Computed values

Within DFT-r2SCAN, tetragonal CoGa₅U (P4/mmm, No. 123) is found to have a largest spin moment on one atom of 2.270 μB.
monoclinic Ga₂In₂STe₃ (Cm, No. 8) was studied in DFT-PBEsol (remark: doubtful: the cells may differ in a second way, such as a distortion that only some of them made, so their differences needn't come from the stated change), where its energy relative to the Fmm2 order equals 0.517 meV/atom.
Within DFT-r2SCAN, Zr2PtNi (Amm2) is found to have a formation energy of -0.8 eV/atom.
Within DFT-HSE06, Cs2RbScF6 (Fm-3m) is found to have a volume of 21 Å³/atom.